First-principles data

Q: What does r2SCAN give for Cd15Be8PdO24 [P1, no. 1]?
A: The density is 6.50 g/cm³, the energy above competing phases is 104 meV/atom and the cohesive energy is 4.17 eV/atom.

Q: What does r2SCAN give for Zr2NbC2 [C2/m, no. 12]?
A: The density is 6.69 g/cm³, the energy above competing phases is 81 meV/atom, the cohesive energy is 7.36 eV/atom and the states at Fermi level is 0.47 per eV per atom.

Q: What does r2SCAN give for AsSe2S [P1, no. 1]?
A: The density is 3.54 g/cm³, the energy above competing phases is 43 meV/atom and the cohesive energy is 2.77 eV/atom.

Task: estimate the PBEsol result for AgHg2InTe4 [I-42m, no. 121].
Answer: density 6.98 g/cm³, energy above competing phases 0 meV/atom and states at Fermi level 0.00 per eV per atom

Task: estimate the r2SCAN result for FeNi4 [I4/m, no. 87].
Answer: density 8.97 g/cm³, energy above competing phases 44 meV/atom, cohesive energy 4.70 eV/atom and states at Fermi level 0.99 per eV per atom
In the lab, Fe0.2Ni0.8 (alloy, fcc, Fm-3m) shows a density of 8.65 g/cm³ (298 K).

Task: estimate the r2SCAN+D4 result for guanajuatite (Bi2Se3).
Answer: density 7.56 g/cm³ and energy above competing phases 12 meV/atom
As measured, Bi2Se3 (R-3m) has a density of 7.66 g/cm³.

Task: estimate the r2SCAN result for Gd2AgIn3 [Pmm2, no. 25].
Answer: density 8.57 g/cm³, energy above competing phases 10 meV/atom, cohesive energy 3.55 eV/atom and states at Fermi level 0.34 per eV per atom

Task: estimate the r2SCAN result for BaPt3Al5 [Cmcm, no. 63].
Answer: density 8.23 g/cm³, energy above competing phases 6 meV/atom, cohesive energy 5.09 eV/atom and states at Fermi level 0.37 per eV per atom

Q: What does r2SCAN give for Ni5Cu4 [I4/mmm, no. 139]?
A: The density is 9.30 g/cm³, the energy above competing phases is 58 meV/atom, the cohesive energy is 4.26 eV/atom and the states at Fermi level is 0.95 per eV per atom.

Q: What does r2SCAN give for Ho [P-6m2, no. 187] (NM calculation)?
A: The density is 8.57 g/cm³ and the states at Fermi level is 1.554 per eV per atom.
Experimentally, Ho (P63/mmc) has a density of 8.8 g/cm³ (298 K).

Q: What does r2SCAN+rVV10 give for Mg5CdO6 [C2/m, no. 12]?
A: The density is 4.60 g/cm³, the energy above competing phases is 56 meV/atom and the cohesive energy is 4.98 eV/atom.

Task: estimate the r2SCAN+U result for calcite-type ScBO3 [R-3c].
Answer: density 3.44 g/cm³ and energy above competing phases -18 meV/atom
As measured, it has a density of 3.45 g/cm³ (calcite type).

Task: estimate the r2SCAN result for BaNd2Mn2O7 [I4/mmm, no. 139].
Answer: density 6.90 g/cm³, energy above competing phases 5 meV/atom and states at Fermi level 0.08 per eV per atom

Q: What does r2SCAN+rVV10 give for YCoO3 [Pnma] (no spin)?
A: The density is 6.42 g/cm³ and the cohesive energy is 6.25 eV/atom.

Task: estimate the r2SCAN result for NiAs-type IrSn [P63/mmc].
Answer: density 13.30 g/cm³, energy above competing phases -20 meV/atom, cohesive energy 5.45 eV/atom and states at Fermi level 0.37 per eV per atom

Q: What does r2SCAN+rVV10 give for YSc3O6 [P21/m, no. 11]?
A: The density is 4.65 g/cm³, the energy above competing phases is 29 meV/atom and the cohesive energy is 7.30 eV/atom.